First-principles data

With r2SCAN, we obtain for the (20-21) MAX-phase Ta2GaC surface a surface energy of 2.23 J/m².
Calculations on the (10-10) surface of Rh2AlSi2 (space group P-3m1) with r2SCAN yield a surface energy of 1.45 J/m².
With r2SCAN, we obtain for the (113) Ti2AlGe3 surface (space group Amm2, no. 38) a surface energy of 1.38 J/m².
With r2SCAN+rVV10, we obtain for the (0001) Y2S3 surface (space group R-3m, no. 166) a surface energy of 0.12 J/m².
With r2SCAN, we obtain for the (-121) ordered ZnGe0.5Si0.5As0.125P1.875 surface (space group P1, no. 1) a surface energy of 0.96 J/m².
With PBEsol, we obtain for the (100) Ta2VO6 surface (space group P4_2/mnm, no. 136) a surface energy of 1.30 J/m².
With r2SCAN+rVV10, we obtain for the (102) stannite Cu2HgGeS4 surface a surface energy of 0.62 J/m².
With r2SCAN, we obtain for the (21-30) ThCoGa surface (space group P-62m, no. 189) (no spin) a surface energy of 1.50 J/m².
Calculations on the (010) HfTa2C3 surface (space group Immm, no. 71) with r2SCAN+rVV10 yield a surface energy of 2.12 J/m².
With r2SCAN, we obtain for the (211) ScZr2Bi surface (space group I-4, no. 82) a surface energy of 1.22 J/m².
With r2SCAN+rVV10, we obtain for the (116) YIr2In7 surface (space group I4/mmm, no. 139) a surface energy of 1.19 J/m².
Calculations on the (001) Sc5Ga3 surface (space group I4/mcm, no. 140) with r2SCAN+rVV10 yield a surface energy of 1.52 J/m².
With r2SCAN, we obtain for the (001) surface of Sr3Sc2O5Br2 (space group I4/mmm) a surface energy of 0.07 J/m².
Calculations on the (001) Sc2GeS surface (space group I4_1/amd, no. 141) with r2SCAN yield a surface energy of 0.80 J/m².
With r2SCAN+rVV10, we obtain for the (100) Sc2GeSe surface (space group I4_1/amd, no. 141) a surface energy of 0.89 J/m².
With r2SCAN, we obtain for the (011) Cs2HgIBr3 surface (space group P2_1/m, no. 11) a surface energy of 0.09 J/m².
With r2SCAN, we obtain for the (21-30) BaRh6B4 surface (space group P6/mmm, no. 191) a surface energy of 1.54 J/m².
Calculations on the (111) Sc2RuAg surface (space group Fm-3m, no. 225) with r2SCAN+rVV10 yield a surface energy of 1.74 J/m².
Calculations on the (010) RbEr2Cu3Se5 surface (space group Cmcm, no. 63) with r2SCAN yield a surface energy of 0.38 J/m².
With r2SCAN, we obtain for the (11-22) ScPtSn surface (space group P-62c, no. 190) a surface energy of 1.15 J/m².
Calculations on the (21-30) surface of ErMgAu (space group P-62m) with r2SCAN yield a surface energy of 1.23 J/m².
With r2SCAN, we obtain for the (1-10) surface of Sr4Hf3GeO12 (space group P-1) a surface energy of 1.29 J/m².
Calculations on the (110) Pd5B surface (space group P2_1/c, no. 14) with RPBE yield a surface energy of 1.15 J/m².
With r2SCAN, we obtain for the (001) LiGd4Pd2Sb surface (space group I4/mcm, no. 140) a surface energy of 0.93 J/m².
Calculations on the (0001) surface of RbPt2Te3 (space group R-3m) with r2SCAN+rVV10 yield a surface energy of 0.20 J/m².
With r2SCAN+rVV10, we obtain for the (10-1) C6H12O surface (space group Pc, no. 7) a surface energy of 0.20 J/m².
With r2SCAN+rVV10, we obtain for the (0001) shandite-type Co3InSnS2 surface (no spin) a surface energy of 1.17 J/m².
With r2SCAN, we obtain for the (110) MnFe3Co4 surface (space group Im-3m, no. 229) a surface energy of 2.74 J/m².
With r2SCAN, we obtain for the (0001) surface of Nb4SiC2 (space group P63/mmc) a surface energy of 2.20 J/m².
With r2SCAN, we obtain for the (017) HfNb2B4 surface (space group Immm, no. 71) a surface energy of 3.37 J/m².
Calculations on the (041) surface of LaGaSn (space group Cmcm) with r2SCAN+rVV10 (remark: perhaps lowered by a distortion) yield a surface energy of 0.45 J/m².
With r2SCAN, we obtain for the (110) inverse perovskite Lu3InN surface a surface energy of 1.59 J/m².